magnesium selenide (MgSe) (I-43d, no. 220) / DFT-HSE06 / calculated band gap: 2.98 eV [measured: MgSe (zincblende, F-43m): band gap = 4.0 eV]
Fe2O(AsO4) (C2/c, no. 15) / DFT-HSE06 / calculated band gap: 1.24 eV
Li5Ca3GeN5 (P1, no. 1) / DFT-HSE06 / calculated band gap: 2.85 eV
Na7BiSn2O10 (C2, no. 5), start: HSE06 / GW (G₀W₀@HSE06) / calculated band gap: 3.41 eV
Cd4O(OH)3Cl3 (C2/m) / DFT-HSE06 / calculated band gap: 1.90 eV
BaBe5P4 (P-1, no. 2) / DFT-HSE06 / calculated band gap: 0.97 eV
Li3Fe4As4 (P4mm, no. 99) / DFT-r2SCAN / calculated band gap: 0.00 eV
Sr2O(O3) (Cm) / DFT-HSE06 / calculated band gap: 4.69 eV
Li3Ta4S8 (P-3m1) / r²SCAN+rVV10 / calculated band gap: 0.00 eV
lithium iron fluorosulphate (LiFe(SO4)F) (C2/c, no. 15) / r²SCAN+U / calculated band gap: 3.57 eV
Ta4Ge (Pmn2_1, no. 31) / DFT-r2SCAN / calculated band gap: 0.00 eV
calcium chromite (CaCr2O4) (Pmma, no. 51) / DFT-HSE06 / calculated band gap: 4.74 eV
La3Nb2Ge2 (I4/mmm, no. 139) / DFT-r2SCAN / calculated band gap: 0.00 eV
Cs2ZnOF2 (Cmcm) / GW (G₀W₀@HSE06) / calculated band gap: 5.28 eV
half-Heusler LiCdP (F-43m) / DD-RSH-CAM with spin-orbit coupling / calculated band gap: 1.47 eV [measured: band gap = 1.3 eV (half-Heusler)]
Ca5Zr3Ge6SiTeO28 (P1, no. 1) / DD-r²SCANH with spin-orbit coupling / calculated band gap: 5.38 eV